DFT results

## vanadium nitride (VN) (P-6m2), Mg-on-vanadium substitution, rich limits set by the pure elements or spontaneous vacancies, ignoring other compounds
r2SCAN results
remark: not checked against measurements; a structure wasn't relaxed in its final electronic state
solution energy (V-rich, Mg from bulk Mg): 3.01 eV
solution energy (N-rich, Mg from bulk Mg): 0.30 eV

## AlH(CH3)2Cl* → Al(CH3)2Cl* + H* on θ-CuAl2(101) (Al/Cu-terminated)
optB88-vdW//rev-vdW-DF2 results
remark: this method puts whole depositions too far uphill; a bond is so stretched that an adsorbate may be little more than its pieces
reaction energy (each species adsorbed separately): -0.20 eV

## product complex of the gas-phase protolysis Co(EtCp)2 + HI → Co(EtCp)I + EtCpH, doublet; EtCpH: 1-ethylcyclopentadiene
ωB97X-D3(BJ) results
entropy at 298 K and 1 bar relative to the separated reactants: -141.6 J/(mol K)
total Hirshfeld charge on the first reactant's atoms: 0.22 e
net spin population on the first reactant's atoms: 0.99

## the reaction H2O* + O* → 2 OH* on Mo(110) precovered with 8.0 O per nm², 1.12 nm² cell
rev-vdW-DF2 results
remark: not checked against measurements
reaction energy (each species adsorbed separately): -0.23 eV

## a-In–Ga–Zn–O with cation ratio In:Ga:Zn = 5:1:3, O atom (neighbours Ga at 1.88 Å (which has 3 O), In at 2.05 Å (5 O), In at 2.18 Å (6 O); 2.96 Å from the defect) at an O vacancy (charge 0; the missing O was bonded to 1 In, 1 Ga and 1 Zn; nearest metals Ga at 1.4 Å, Zn at 1.6 Å, In at 2.1 Å, Zn at 3.3 Å and Zn at 3.4 Å), 1 eV broadening, energy scale calibrated to ZnO's measured peak
r²SCAN with half a core hole results
remark: not checked against measurements; a learned potential made the glass
peak cross-section of the O K-edge absorption (1st of 2 peaks): 0.86 Mb
peak cross-section of the O K-edge absorption (2nd of 2 peaks): 1.16 Mb

## gas-phase dissociative electron attachment e⁻ + Pt(CO)3(py) → Pt(CO)2(py)⁻ (as loosely held pieces) + CO, py: pyridine
r²SCAN-D4//ωB97X-D3(BJ) results
remark: not checked against measurements
thermochemical threshold energy at 0 K: 0.08 eV

## zinc selenide (ZnSe), F-on-Se substitution, charge +1, F relaxed off the site, no free-carrier scattering
HSE06 (partly with r²SCAN force constants) + T-matrix and Boltzmann transport results
remark: the same calculation in r2SCAN missed its lab check on dopants that give free carriers; the defect's scattering is probably a little low
lattice thermal conductivity at 300 K (1e17 defects/cm³): 17.5 W/(m K)
lattice thermal conductivity at 300 K (1e18 defects/cm³): 17.2 W/(m K)
lattice thermal conductivity at 300 K (1e19 defects/cm³): 15.2 W/(m K)
lattice thermal conductivity at 300 K (1e20 defects/cm³): 8.89 W/(m K)
lattice thermal conductivity at 300 K (1e21 defects/cm³): 3.45 W/(m K)

## loss of one F atom from adsorbed RhF6 to the Rh(111) surface, leaving RhF5* and F*, at a zinc precoverage of 15.9 atoms per nm², 1.01 nm² cell
RPBE//rev-vdW-DF2 results
remark: it binds differently on the clean surface; further bonds break past the saddle
energy of the transition state less that on the clean surface, both relative to the gas: -1.36 eV

## a-In–Ga–Zn–O with cation ratio In:Ga:Zn = 4:2:3, O atom (bonded to 3 In and 1 Zn; 2.79 Å from the defect) at an O vacancy with one H 3.4 Å away (charge -1; as H on metal; the missing O was bonded to 1 In, 1 Ga and 2 Zn; the metals nearest to the vacant site are In at 1.4 Å, In at 2.1 Å, In at 2.1 Å, Zn at 3.0 Å and Ga at 3.4 Å)
HSE06 on r²SCAN geometries results
remark: such values missed their lab check; a learned potential made the glass; metals trap two of the electrons, and in HSE06 such forms are almost never as stable as charge +1
quadrupole coupling C_Q of ¹⁷O: 4.04 MHz

## otherwise adsorbate-free AlAs(110) surface, reaction Al(CH3)2* → AlCH3* + CH3(g) (desorption of a radical) at a surface As atom, 1.36 nm² cell
r²SCAN+rVV10 results
remark: not checked against measurements
desorption energy: 2.97 eV

## BP (F-43m), in shear on (111) along [11-2], other stresses relaxed
RPBE results
remark: not checked against measurements; another distortion may set in much earlier; the crystal gives way abruptly
engineering shear strain at the peak stress: 46.4 %

## bare Cu(100), ordered monolayer of the carboxylic acid C8H8O2 (R-COOH → RCOO* + ½ H2, R = benzyl), 5.26 molecules per nm², 2 per cell
rev-vdW-DF2 results
remark: this kind of calculation missed its lab check
monolayer thickness (from the uncoated surface's top atom to the molecules', not counting H): 7.5 Å

## α-cristobalite SiO2(101) slab bearing 4.9 single silanols (≡Si-OH) per square nanometer of surface, band of the umbrella of CH3 bonded to C (one mode per cell) at the reacting site before the step O-Hf(NEtMe)(OH)2* + H2O → O-Hf(OH)3* + HNEtMe (earlier: Hf(NEtMe)4 binds at O-H and loses NEtMe as HNEtMe, then H2O replaces the grafted group's NEtMe with OH, releasing HNEtMe (twice)), 1.6 nm² cell
r²SCAN+rVV10 results
remark: not checked against measurements
infrared intensity (per cell, field normal to the surface): 0.1 km/mol

## 4H-SiC(11-20) with 7.5 HCl nm⁻² adsorbed on the initially clean surface, removal of one surface atom as SiCl(g), 1.07 nm² cell
RPBE//r²SCAN+rVV10 results
remark: not checked against measurements; an upper bound
removal energy (at the easiest site found, with any ligands taken from the surface): 6.77 eV

## gas-phase dissociative ionization e⁻ + SePhCl → SePh + Cl⁺ + 2 e⁻
B2GP-PLYP-D3(BJ)//ωB97X-D3(BJ) results
remark: not checked against measurements
thermochemical threshold energy at 0 K: 15.37 eV

## hydroxylated wz-ZnO(0001) (5.6 μ-OH nm⁻²), Zn atom (in C2H5OZn; bonded to O, and to 2 O of the surface) of the adsorbed product of the step O-ZnEt* + N2O → O-Zn(OEt)* + N2 (earlier: ZnEt2 binds at O-H and loses Et as C2H6), coverage 0.92 per nm²
r²SCAN ΔSCF on r²SCAN+rVV10 geometries results
remark: not checked against measurements; the slab has an unscreened polarization field; the product may have lower forms
core-level Zn 2p3/2 binding-energy shift (relative to Zn bonded to 2 C in gaseous ZnEt2): -3.65 eV
initial-state part of the Zn 2p3/2 shift (relative to Zn bonded to 2 C in gaseous ZnEt2): -2.65 eV
final-state (screening) part of the Zn 2p3/2 shift (relative to Zn bonded to 2 C in gaseous ZnEt2): -1.00 eV